First-principles data

Calculations on Nb3W [P4/mmm] with r2SCAN yield a G-modulus of 32 GPa and a Young's modulus of 91 GPa.
With r2SCAN, we obtain for Al11Co13 [P4/mmm] a G-modulus of 118 GPa and a Young's modulus of 291 GPa.
With r2SCAN, we obtain for Li6O4Zn [P4_2/nmc] a G-modulus of 66 GPa and a Young's modulus of 160 GPa.
With r2SCAN+rVV10, we obtain for Li5Ir4H [P63/mmc] a G-modulus of 68 GPa and a Young's modulus of 175 GPa.